tetragonal molybdenum(VI) oxide (P4/nmm) | PET-OMat-S (machine-learned potential) | C44: 38.46 GPa | ν (Hill average): 0.207 | longitudinal sound velocity vl (polycrystalline): 6.360 km s⁻¹ | transverse sound velocity vt of the polycrystalline aggregate: 3.867 km s⁻¹ | elastic-constant Debye temperature TD: 520.5 K; vs expt.: MoO3 (Pnma): Debye temperature = 340 K (calorimetric, specific heat)
tetragonal BiCaO2I (I4mm), substitutional Y on the Ca site (YCa), 1 of 5 replaced | hybrid DFT (HSE06) (remark: doubtful: it includes the strain energy of another functional's geometry) | substitutional energy: -0.45 eV
CaCo6Sb4 (P-6m2), Pb substituting for Sb (9-fold site), 1 in 12 | hybrid DFT (HSE06) (remark: doubtful) | M_tot per cell: 25.23 μB | largest atomic spin magnetic moment: 1.682 μB
orthorhombic SnSi5 (Cmc2_1) | DFT (r2SCAN) | a: 3.943 Å | unit-cell edge length b: 11.21 Å | c-axis length: 12.87 Å